| compound | space group | system | theory | work function [eV] |
|---|---|---|---|---|
| LaScP$_2$(11$\bar{2}$0) surface | No. 166 | 11.9-Å-thick slab | HSE06 hybrid DFT | 3.74 |